## pristine cobalt (0001) substrate, surface Co atom (bonded to 9 Co, and to S of the adsorbate; 0.1 Å above the adsorbate-free surface's top heavy atom; one of 3 alike) beside reacted EtSH (split into C2H5S (on Co) and H (on Co)), coverage 1.19 per nm²
r²SCAN+rVV10 results
remark: other products may be lower
Co-Co bond length (min): 2.40 Å
maximum Co–Co bond length: 2.59 Å
surface–adsorbate Co–S bond length: 2.19 Å